Computed values

rhombohedral ruthenium zirconium tungsten nitride RuZrWN2 (R3m) was studied in SG4, where its ΔEf equals -0.6 eV atom⁻¹.

Al4SiGeS10 (P1) was studied in PET-OMat-S (machine-learned potential), where its ΔEf equals -0.8 eV atom⁻¹.

Within r2SCAN, Y2S3 (Ia-3) is found to have a ΔEf of -2.4 eV atom⁻¹. As measured, Y2S3 (P21/m) has a formation enthalpy of -1180 kJ/mol (298 K).

AlTi2C MAX phase (P6_3/mmc) was studied in PET-OMat-S (machine-learned potential), where its ΔEf equals -0.7 eV atom⁻¹.

trigonal AgNi3Cu2 intermetallic (P-3m1) was studied in PET-OMat-S (machine-learned potential), where its ΔEf equals 0.1 eV atom⁻¹.

trigonal hafnium vanadium indium carbide HfV3In2C2 (P3m1) was studied in RPA@r²SCAN, where its ΔEf equals -0.5 eV atom⁻¹.

monoclinic Co5Ru2 intermetallic (C2/m) was studied in SevenNet-0 (machine-learned potential), where its ΔEf equals 0.1 eV atom⁻¹.

monoclinic AgSi2As3 (Cc) was studied in r2SCAN, where its ΔEf equals 0.0 eV atom⁻¹.

Within RPA@r²SCAN, orthorhombic WNi intermetallic (Pmma) (remark: doubtful: it includes the strain energy of another functional's geometry) is found to have a ΔEf of 0.1 eV atom⁻¹.

Within SCAN, trigonal barium calcium gold arsenide BaCaAu2As2 (P-3m1) (remark: doubtful: it includes the strain energy of another functional's geometry) is found to have a ΔEf of -1.1 eV atom⁻¹.

cubic SrZn5 intermetallic (F-43m) was studied in MS-PBEl, where its ΔEf equals 0.0 eV atom⁻¹.

Within SCAN, tetragonal TiGeO4 (I-4m2) (remark: doubtful: it includes the strain energy of another functional's geometry) is found to have a ΔEf of -2.6 eV atom⁻¹.